Calculated properties

formation of [Sr(C2H3O2)(H2O)8]⁺ from [Sr(H2O)9]²⁺ and C2H3O2⁻ with release of H2O in aqueous solution, ligand, in any protonation state: acetate | r2SCAN-D4/SMD//B3LYP-D4 with 12 explicit outer waters (remark: the same calculation in ωB97M-V/SMD missed its lab check; the method's mean absolute error on like measurements is 1.9 log units) | log10 of the binding constant at 25 °C: 1.0
the aqueous equilibrium [NiCl(H2O)5]⁺ + Cl⁻ ⇌ [NiCl2(H2O)4] + H2O | ωB97M-V/SMD//B3LYP-D4 with no outer waters (remark: this method missed its lab check; the method's mean absolute error on like measurements is 8.1 log units) | log10 of the binding constant at 25 °C: 5.3 | standard Gibbs energy of reaction at 25 °C: -30.2 kJ/mol
formation of [Pt(C2H3N3)(OH)(H2O)2]⁺ from [Pt(H2O)4]²⁺ and C2H2N3⁻ with release of H2O in aqueous solution, ligand, in any protonation state: 1,2,4-triazole | LC-ωPBE-D3(BJ)/SMD//B3LYP-D4 with no outer waters (remark: the same calculation in ωB97M-V/SMD missed its lab check; the method's mean absolute error on like measurements is 8.8 log units) | log10 of the binding constant at 25 °C: 29.6
substitution of NH3 for H2O in aqueous [Fe(H2O)6]²⁺ to form [Fe(NH3)(H2O)5]²⁺ | LC-ωPBE-D3(BJ)/SMD//B3LYP-D4 with no outer waters (remark: the same calculation in ωB97M-V/SMD missed its lab check; the method's mean absolute error on like measurements is 8.8 log units) | log10 of the binding constant at 25 °C: 5.4